First-principles data

Formula & System & Theory & Remark & net Bader charge on the Zr atom [e] & Total Bader charge on the ligands [e] & Outward relaxation of the Zr atom [Å] & Minimum bond length of the Zr atom to the surface [Å] & Number of remaining Zr–surface bonds \\
\hline
β-ZrF$_{4}$(100) surface & top Zr atom (originally bonded to 6 F) carrying 3 NMe2 (the surface has 3 F fewer), 1.54 nm² surface cell & r2SCAN+rVV10 & a state may be metastable & 2.44 & -1.52 & 1.91 & 2.28 & 3 \\